First-principles data

Calculations on the (1 0 0) face of ordered Ga₀.₅Al₀.₅N (space group Pmn2₁) (6.3-Å-thick slab) with HSE06@PBE yield an EA of 3.28 eV.
With PBE0@PBE, we obtain for a film, in (110) orientation, of CsCl (~8 Å thick, outermost Cs replaced by Rb) an EA of 0.74 eV.